First-principles data

Compound	Symmetry	System	Theory	Remark	Result
Pb3SnSe3Te	Amm2	Ga substituting for Pb (next to 4 Se and 2 Te), 1 in 12	MACE-MPA-0 (machine-learned potential)	-	energy of substitution 0.53 eV
Pt$_2$Ag	P2$_1$/m	(001) face, d$_{slab}$ = 8.3 Å	DFT-HSE06	-	mean density of states in a window of roughly ±0.2 eV centred on E$_F$ 0.627 states/eV per atom
Ba$_2$WO$_3$F$_4$	Cc	H$_{O}$ (site 2 of 3), on 1 of 12 sublattice sites	WC	-	M$_{tot}$ per cell 1 μ_B; maximum spin magnetic moment on a single atom 0.662 μ_B
Mo$_3$Al$_8$	C2/m	(100) face, d$_{slab}$ = 4.5 Å	HSEsol	doubtful: it includes the strain energy of another functional's geometry	surface energy per unit area 2.45 J m⁻²